Simulation summary

transition-state theory on HSE06-D3(BJ)//r2SCAN+rVV10 run on amorphous Al₂O₃ with 7.2 OH/nm², MoCl5 adsorbed on a full inhibitor layer of trichloro(propyl)silane (bound by Si(nPr)Cl3 + H* → SiC3H7Cl2* + HCl; 2.7 per nm²), 1.11 nm² supercell, gas pressure 10 Pa (remark: not checked against measurements; one patch of a glass that a learned potential made; the slab has a lower form; with estimated vibrations) finished: log10 of the equilibrium fractional coverage by the intact molecule at 400 °C, ignoring reactions = -5.7
transition-state theory on HSE06-D3(BJ)//r2SCAN+rVV10 run on amorphous SiO₂ with 4.1 OH/nm², tetrakis(dimethylamido)hafnium adsorbed on a full inhibitor layer of CF3COOH (bound by CF3COOH + OH* → C2O2F3* + H2O; 3.4 per nm²), less one molecule per cell,, 1.45 nm² supercell, gas pressure 10 Pa (remark: not checked against measurements; one patch of a glass that a learned potential made; the slab has a lower form; with estimated vibrations) finished: log10 of the equilibrium fractional coverage by the intact molecule at 250 °C, ignoring reactions = -9.6
transition-state theory on optB88-vdW//r2SCAN+rVV10 run on clean Ru(0001), RuO4 adsorbed on a full inhibitor layer of benzenethiol (bound by PhSH → C6H5* + S* + ½ H2; 1.9 per nm²), 1.57 nm² supercell, gas pressure 10 Pa (remark: not checked against measurements; the inhibitors move aside, over an unknown barrier; with estimated vibrations) finished: log10 of the equilibrium fractional coverage by the intact molecule at 250 °C, ignoring reactions = 0.0
transition-state theory on rev-vdW-DF2//r2SCAN+rVV10 run on amorphous HfO2 with 6.7 OH per nm², carrying the product of O-H* + MoO2Cl2 → O-MoO2Cl* + HCl, H2 adsorbed, 1.19 nm² cell, gas at 10 Pa (remark: not checked against measurements; one patch of a glass that a learned potential made) finished: log10 of the equilibrium fractional coverage by the intact molecule at 250 °C, ignoring reactions = -7.5
transition-state theory on rev-vdW-DF2//r2SCAN+rVV10 run on clean W(110), (dimethylamino)dimethyl(3,3,3-trifluoropropyl)silane adsorbed, 1.13 nm² supercell, gas pressure 10 Pa (remark: this method missed its lab check on desorption) finished: log10 of the equilibrium fractional coverage by the intact molecule at 250 °C, ignoring reactions = -4.6
transition-state theory on rev-vdW-DF2//r2SCAN+rVV10 run on TiN(111) ending in a complete oxygen layer at the would-be nitrogen sites, with every third O atom bonded to H, HfCl4 adsorbed, 0.93 nm² supercell, gas pressure 10 Pa (remark: not checked against measurements; includes a surface proton's move) finished: log10 of the equilibrium fractional coverage by the intact molecule at 250 °C, ignoring reactions = -3.5
transition-state theory on optB88-vdW//r2SCAN+rVV10 run on amorphous Si₃N₄ surface with 4.3 NH₂ nm⁻² and 4.3 NH nm⁻², H2 adsorbed on a full inhibitor layer of trichloro(propyl)silane (bound by Si(nPr)Cl3 + H* → SiC3H7Cl2* + HCl; 2.6 per nm²), 1.16 nm² supercell, gas pressure 10 Pa (remark: r2SCAN+rVV10 missed its lab check on layers' densities and losses; one patch of a glass that a learned potential made; the slab has a lower form) finished: log10 of the equilibrium fractional coverage by the intact molecule at 250 °C, ignoring reactions = -7.5
transition-state theory on optB88-vdW//r2SCAN+rVV10 run on clean Mo(110), MoO2Cl2 adsorbed on a full inhibitor layer of benzaldehyde (bound by benzaldehyde → C7H5O* + ½ H2; 2.0 per nm²), less one molecule per cell,, 1.54 nm² supercell, gas pressure 10 Pa (remark: not checked against measurements; with estimated vibrations) finished: log10 of the equilibrium fractional coverage by the intact molecule at 400 °C, ignoring reactions = 0.0
transition-state theory on optB88-vdW//r2SCAN+rVV10 run on amorphous MoO₃, OH coverage 4.1 nm⁻² (native MoOx model), butylphosphonic acid adsorbed, 1.46 nm² supercell, gas pressure 10 Pa (remark: not checked against measurements; one patch of a glass that a learned potential made) finished: log10 of the equilibrium fractional coverage by the intact molecule at 250 °C, ignoring reactions = 0.0
transition-state theory on optB88-vdW//r2SCAN+rVV10 run on pristine Si₀.₅Ge₀.₅(100) with tilted dimers in a p(2×2) arrangement, SiH4 adsorbed, 1.22 nm² supercell, gas pressure 10 Pa (remark: not checked against measurements; one random arrangement of the alloy) finished: log10 of the equilibrium fractional coverage by the intact molecule at 250 °C, ignoring reactions = -7.4
transition-state theory on rev-vdW-DF2//r2SCAN+rVV10 run on clean Cu(111), H2O adsorbed on a full inhibitor layer of pivalic acid (bound by tBuCOOH → C5H9O2* + ½ H2; 3.4 per nm²), 1.48 nm² supercell, gas pressure 10 Pa (remark: r2SCAN+rVV10 missed its lab check on layers' densities and losses) finished: log10 of the equilibrium fractional coverage by the intact molecule at 250 °C, ignoring reactions = -3.5